Relaxed structures from a DFT study of the reaction SiHCl3* → SiHCl2* + Cl* on Si-terminated Mo3Si(110) precovered with 3.0 CO per nm²

They can include metastable forms and reference structures, such as a clean host or a free molecule. Learned potentials proposed many of the starting structures, and made any amorphous part.

A slab (C4Mo48O4Si24), relaxed in rev-vdW-DF2 with the first 32 atoms held:
80
Lattice="11.9807 0 0 -3.9936 11.2955 0 0 0 25" pbc="T T F"
Si 5.99 0 6
Si 9.984 1.412 6
Si 1.997 2.824 6
Si 5.99 4.236 6
Si -1.997 5.648 6
Si 1.997 7.06 6
Si 5.99 8.472 6
Si -1.997 9.884 6
Mo 0.499 0.706 6.865
Mo 3.494 0.706 6.865
Mo -0.499 3.53 6.865
Mo 8.486 3.53 6.865
Mo 4.493 6.354 6.865
Mo 7.488 6.354 6.865
Mo 0.499 9.178 6.865
Mo 3.494 9.178 6.865
Mo 7.987 0.706 7.729
Mo 5.99 2.118 7.729
Mo 3.994 3.53 7.729
Mo 1.997 4.942 7.729
Mo 0 6.354 7.729
Mo -1.997 7.766 7.729
Mo 7.987 9.178 7.729
Mo 5.99 10.589 7.729
Mo 1.498 2.118 8.594
Mo 10.483 2.118 8.594
Mo 6.489 4.942 8.594
Mo 9.485 4.942 8.594
Mo 2.496 7.766 8.594
Mo 5.491 7.766 8.594
Mo -1.498 10.589 8.594
Mo 1.498 10.589 8.594
Si 0.004 0.006 9.441
Si 3.992 1.408 9.429
Si 7.989 2.827 9.429
Si -0.004 4.23 9.441
Si 3.998 5.654 9.441
Si 7.986 7.056 9.429
Si 0.002 8.475 9.429
Si 3.989 9.878 9.441
Mo 9.398 0.643 10.316
Mo 6.516 0.804 10.311
Mo 5.466 3.431 10.311
Mo 2.583 3.592 10.316
Mo 1.411 6.291 10.316
Mo -1.471 6.452 10.311
Mo -2.522 9.079 10.311
Mo 6.576 9.24 10.316
Mo 1.997 0.7 11.153
Mo 0 2.118 11.154
Mo 9.985 3.536 11.152
Mo 7.987 4.942 11.15
Mo 5.99 6.348 11.152
Mo 3.994 7.766 11.154
Mo 1.998 9.184 11.152
Mo 0 10.59 11.15
Mo 0.447 4.855 12.082
Mo 3.548 5.028 12.081
Mo 4.44 10.503 12.082
Mo 7.541 10.676 12.082
Mo 4.395 1.98 12.243
Mo 7.587 2.256 12.243
Mo 8.388 7.627 12.243
Mo -0.4 7.904 12.243
Si 6.065 0.067 12.672
Si 9.954 1.339 12.684
Si 2.027 2.896 12.684
Si 5.917 4.168 12.672
Si -1.922 5.715 12.672
Si 1.967 6.987 12.684
Si 6.021 8.544 12.684
Si -2.071 9.816 12.672
C 4.36 2.032 14.27
C 7.627 2.207 14.269
C 8.355 7.672 14.269
C -0.359 7.858 14.269
O 4.336 2.038 15.425
O 7.655 2.203 15.424
O 8.332 7.673 15.424
O -0.33 7.856 15.424
